With HSE, we obtain for LiAlO2 (space group R-3m) an E_f of -2.65 eV per atom. Experiment gives LiAlO2 (phase not stated) a formation enthalpy of -1189.6 kJ/mol (298 K).

Calculations on CdSiP2 chalcopyrite (+1% equibiaxial strain in (100)) with GGA-PBEsol yield a computed Eg of 1.31 eV. In experiments on unstrained CdSiP2 (I-42d), the band gap is 2.2 eV.

Calculations on Na3In2GaO6 (space group C2/m) (in the Ag3In2GaO6 lattice) with r²SCAN (remark: without LO-TO splitting) yield a top zone-centre optical mode of 599 cm⁻¹.

With PET-OMat-S (machine-learned potential), we obtain for Ni3AgN (space group Pm-3m) a V/N of 11.1 A^3/atom.

With r²SCAN, we obtain for Ba3Lu2O6 (space group I4/mmm) a V/N of 18.0 A^3/atom.

Calculations on Y6AlSn (space group P4/mmm) with PET-OMAD-S (machine-learned potential) (remark: without LO-TO splitting) yield a top zone-centre optical mode of 206 cm⁻¹.

With GGA-PBEsol, we obtain for In2Al4P3As3 (space group P3m1) (+2% equibiaxial strain in (0001)) a lowest zone-centre optic mode frequency (negative when imaginary) of 36.04 cm⁻¹.

With GGA-PBEsol, we obtain for CuHg2GaSe4 (space group I-4) ([110]–[001] shear strain: +1.5%) a lowest zone-centre optic mode frequency (negative when imaginary) of 29.63 cm⁻¹.

Calculations on LaRuZnB2 (space group I-4m2) with GGA-PBEsol (remark: without LO-TO splitting) yield a top zone-centre optical mode of 491 cm⁻¹.

Calculations on BTe (space group Fmm2) with HSE06+D3(BJ) yield a computed Eg of 1.93 eV.

Calculations on WSSe (space group R3m) (+0.5% equibiaxial strain in (0001)) with BEEF-vdW yield a lowest zone-centre optic mode frequency (negative when imaginary) of 194.1 cm⁻¹.

With HSE, we obtain for Hf6W3Pd2Au (space group Cmmm) a mean density of states in a window of roughly ±0.4 eV centred on EF of 0.589 states/eV per atom, a highest Γ-point phonon frequency of the simulation cell of 172.6 cm⁻¹ and an excess enthalpy over a mechanical mixture of P4/mmm Hf2WPd and P4/mmm Hf2WAu of 6.136 meV atom⁻¹.

Calculations on SrPb3S4 (space group Pm-3m) with GGA-PBEsol yield a hole effective mass mh* harmonically averaged over directions of 0.119 m_e, a polycrystalline shear modulus in the Voigt-Reuss-Hill approximation of 31.44 GPa, an E_Hill of 80.01 GPa, a highest Γ-point phonon frequency of the simulation cell of 216.8 cm⁻¹, an excess enthalpy over a mechanical mixture of Fm-3m PbS and Fm-3m SrS of -11.52 meV atom⁻¹ and a polycrystalline Poisson's ratio ν (Hill average) of 0.273.

Calculations on Ra2LaMoO6 (space group Fm-3m) (-1% equibiaxial strain in (001)) with HSE yield a mean density of states in a window of roughly ±0.2 eV centred on EF of 0.320 states/eV per atom, a strain energy Es of 2.975 meV atom⁻¹ and an average in-plane stress (tensile positive) of -3.027 GPa.

Calculations on 4H-ZnS ([1-100]–[11-20] shear strain: +4.5%) with r²SCAN yield a computed Eg of 2.63 eV. In the lab, unstrained ZnS (4H, P63mc) shows a band gap of 3.85 eV.

Calculations on WNi6Zn (space group P4/mmm) (-1% equibiaxial strain in (001)) with HSE yield a lowest zone-centre optic mode frequency (negative when imaginary) of 129.3 cm⁻¹.